First-principles data

| compound | method | remark | barrier height ΦBn [eV] | barrier height ΦBp [eV] |
|---|---|---|---|---|
| Pnma NiGe(001) on R-3 MnTiO3(01-12) | r2SCAN+rVV10 with HSE06 band edges | this method failed a lab check: a barrier's change between two metals on one substrate | 1.38 | 1.97 |
| rhombohedral TiNb₃O₆(101̄1) contacted by Cu3Au-type VIr₃(110) | r2SCAN+rVV10 with HSE06 band edges | this method failed a lab check: a barrier's change between two metals on one substrate | 0.850 | 0.499 |